First-principles data

Calculations on ordered CsNiCl1.5I1.5 in No. 8 (uniaxial strain ∥ [001]: +0.5%) with GGA-PBE yield a largest spin moment on one atom of 1.365 μB, an energy relative to the unstrained cell of 0.061 meV/atom and a uniaxial stress, positive in tension of 0.156 GPa.
With PET-MAD-S 1.6 (machine-learned potential), we obtain for NaNbS2 in No. 194 ((10-10) biaxial strain, ε = -2.4%) an energy relative to the unstrained cell of 10.63 meV/atom and a mean in-plane stress, positive in tension of -4.134 GPa.